crystal	theory	C-N separation at the saddle point for the dissociating bond [Å]	ν‡ (magnitude of the imaginary frequency, fixed slab) [cm-1]	net Bader charge of the adsorbate at the transition state [e]	ZPVE correction to the forward barrier height [eV]
surface reaction CNH$_2$_ads → NH$_2$_ads + C$_{ads}$ over Pt(111)	rev-vdW-DF2	2.22	271	-0.32	-0.04
the reaction CH2NH* → CH2* + NH* on Al/Ru-terminated RuAl(110)	rev-vdW-DF2	1.96	410	-1.13	-0.05